Within G0W0@ωB97X-D3(BJ)//ωB97X-D3(BJ), gaseous SnF2I (name: difluoroiodotin) (remark: not checked against measurements) is found to have a binding energy of occupied level 7, counted from the highest, with levels of like energy grouped of 14.5 eV, a binding energy of occupied level 8, counted from the highest, with levels of like energy grouped of 14.9 eV, a binding energy of occupied level 9, counted from the highest, with levels of like energy grouped of 15.1 eV, a binding energy of occupied level 10, counted from the highest, with levels of like energy grouped of 15.5 eV, a binding energy of occupied level 11, counted from the highest, with levels of like energy grouped of 17.2 eV and a binding energy of occupied level 12, counted from the highest, with levels of like energy grouped of 17.7 eV.
gaseous Ir(MeCp)(CO) (name: carbonyl(methylcyclopentadienyl)iridium) was studied in G0W0@ωB97X-D3(BJ)//ωB97X-D3(BJ) (remark: not checked against measurements; a ground state's spin is unsure), where its binding energy of occupied level 7, counted from the highest, with levels of like energy grouped equals 9.5 eV, its binding energy of occupied level 8, counted from the highest, with levels of like energy grouped equals 10.0 eV, its binding energy of occupied level 9, counted from the highest, with levels of like energy grouped equals 10.5 eV, its binding energy of occupied level 10, counted from the highest, with levels of like energy grouped equals 10.9 eV, its binding energy of occupied level 11, counted from the highest, with levels of like energy grouped equals 13.0 eV and its binding energy of occupied level 12, counted from the highest, with levels of like energy grouped equals 13.3 eV.
gaseous WCl5(C2H4) (name: pentachloro(ethylene)tungsten) was studied in G0W0@ωB97X-D3(BJ)//ωB97X-D3(BJ) (remark: not checked against measurements), where its binding energy of occupied level 7, counted from the highest, with levels of like energy grouped equals 13.2 eV, its binding energy of occupied level 8, counted from the highest, with levels of like energy grouped equals 13.2 eV, its binding energy of occupied level 9, counted from the highest, with levels of like energy grouped equals 13.6 eV, its binding energy of occupied level 10, counted from the highest, with levels of like energy grouped equals 13.8 eV, its binding energy of occupied level 11, counted from the highest, with levels of like energy grouped equals 14.0 eV and its binding energy of occupied level 12, counted from the highest, with levels of like energy grouped equals 14.3 eV.
gaseous CoCp(OH2) (name: aqua(cyclopentadienyl)cobalt) was studied in G0W0@ωB97X-D3(BJ)//ωB97X-D3(BJ) (remark: not checked against measurements), where its binding energy of occupied level 7, counted from the highest, with levels of like energy grouped equals 9.4 eV, its binding energy of occupied level 8, counted from the highest, with levels of like energy grouped equals 12.2 eV, its binding energy of occupied level 9, counted from the highest, with levels of like energy grouped equals 12.6 eV, its binding energy of occupied level 10, counted from the highest, with levels of like energy grouped equals 12.8 eV, its binding energy of occupied level 11, counted from the highest, with levels of like energy grouped equals 12.9 eV and its binding energy of occupied level 12, counted from the highest, with levels of like energy grouped equals 13.0 eV.
Within G0W0@ωB97X-D3(BJ)//ωB97X-D3(BJ), gaseous Ti(SH)3 (name: tris(sulfanyl)titanium) (remark: not checked against measurements) is found to have a binding energy of occupied level 7, counted from the highest, with levels of like energy grouped of 14.3 eV and a binding energy of occupied level 8, counted from the highest, with levels of like energy grouped of 22.1 eV.
Within G0W0@ωB97X-D3(BJ)//ωB97X-D3(BJ), gaseous RuFCl (name: chlorofluororuthenium) (remark: not checked against measurements) is found to have a binding energy of occupied level 7, counted from the highest, with levels of like energy grouped of 13.1 eV, a binding energy of occupied level 8, counted from the highest, with levels of like energy grouped of 13.2 eV, a binding energy of occupied level 9, counted from the highest, with levels of like energy grouped of 13.2 eV, a binding energy of occupied level 10, counted from the highest, with levels of like energy grouped of 13.9 eV, a binding energy of occupied level 11, counted from the highest, with levels of like energy grouped of 15.3 eV and a binding energy of occupied level 12, counted from the highest, with levels of like energy grouped of 16.3 eV.
Within G0W0@ωB97X-D3(BJ)//ωB97X-D3(BJ), gaseous SiMe3(dmae) (name: (2-dimethylaminoethoxy)trimethylsilane) is found to have a binding energy of occupied level 7, counted from the highest, with levels of like energy grouped of 13.3 eV, a binding energy of occupied level 8, counted from the highest, with levels of like energy grouped of 13.6 eV, a binding energy of occupied level 9, counted from the highest, with levels of like energy grouped of 14.1 eV, a binding energy of occupied level 10, counted from the highest, with levels of like energy grouped of 14.3 eV, a binding energy of occupied level 11, counted from the highest, with levels of like energy grouped of 14.7 eV and a binding energy of occupied level 12, counted from the highest, with levels of like energy grouped of 15.0 eV.
gaseous SiH3(CH2Ph) (name: (benzyl)silane) was studied in G0W0@ωB97X-D3(BJ)//ωB97X-D3(BJ), where its binding energy of occupied level 7, counted from the highest, with levels of like energy grouped equals 13.1 eV, its binding energy of occupied level 8, counted from the highest, with levels of like energy grouped equals 13.8 eV, its binding energy of occupied level 9, counted from the highest, with levels of like energy grouped equals 14.3 eV, its binding energy of occupied level 10, counted from the highest, with levels of like energy grouped equals 15.6 eV, its binding energy of occupied level 11, counted from the highest, with levels of like energy grouped equals 17.0 eV and its binding energy of occupied level 12, counted from the highest, with levels of like energy grouped equals 17.7 eV.